DFT results

Mg3BN3 (P-6m2)
functional: r2SCAN+rVV10
density: 2.43 g/cm³
energy above competing phases: 26 meV/atom
cohesive energy: 4.80 eV/atom
experiment: Mg3BN3 (hexagonal, Mg3BN3(I), low-pressure phase, P63/mmc): density = 2.39 g/cm³

LaTe2 (P4/nmm)
functional: r2SCAN+rVV10
density: 6.86 g/cm³
energy above competing phases: -7 meV/atom
cohesive energy: 4.72 eV/atom
states at Fermi level: 0.19 per eV per atom
experiment: density = 6.82 g/cm³ (Fe2As structure)

Ba2ZnSi3 (Imm2)
functional: r2SCAN+rVV10
density: 4.59 g/cm³
cohesive energy: 3.94 eV/atom
states at Fermi level: 0.31 per eV per atom

AgHg (P-6m2)
functional: DFT (r2SCAN)
density: 12.84 g/cm³
cohesive energy: 1.62 eV/atom
states at Fermi level: 0.281 per eV per atom

Li3AuSn (R3m)
functional: r2SCAN+rVV10
density: 6.85 g/cm³
cohesive energy: 2.85 eV/atom
states at Fermi level: 0.232 per eV per atom

CaMgCd (P4/nmm)
functional: DFT (PBEsol)
density: 3.67 g/cm³
states at Fermi level: 0.59 per eV per atom

LaRu2As2 (I4/mmm)
functional: DFT (r2SCAN)
density: 8.54 g/cm³
energy above competing phases: 8 meV/atom
cohesive energy: 5.32 eV/atom
states at Fermi level: 0.47 per eV per atom

CsY3Zn4Te2 (P63/mmc)
functional: DFT (r2SCAN)
density: 5.50 g/cm³
energy above competing phases: 31 meV/atom
cohesive energy: 3.25 eV/atom
states at Fermi level: 0.32 per eV per atom